{"formula": "PdPtAg", "sg": "P3m1, trigonal", "xc": "r2SCAN", "nearest neighbours (Ag–Ag) [Å]": 2.78, "nearest neighbours (Pd–Pd) [Å]": 2.78, "nearest neighbours (Pt–Pt) [Å]": 2.78}